Computed values

- HfRuRhIn (F4̄3m): LDA (remark: doubtful) electronic DOS in a window of about ±0.4 eV centered on the Fermi energy 0.222 states/eV per atom
- In₆P₃AsSb₂ (P3m1): PBEsol cell volume per atom 28.8 Å3/atom
- Ta6Te3S (Amm2), at 2 GPa: r²SCAN+D3(BJ) cell volume per atom 20.7 Å3/atom
- LiBa4Bi3O12 (Im-3m), on the lattice of LiBa4Ta3O12: evGW@r²SCAN onset energy of strong light absorption (abs. coeff. 10/μm) 4.173 eV, reflectance at 589 nm 12.95 %, index of refraction n for 589 nm light 2.124, k at 589 nm 0.000, index of refraction n for 193 nm light 2.143, k at 193 nm 0.457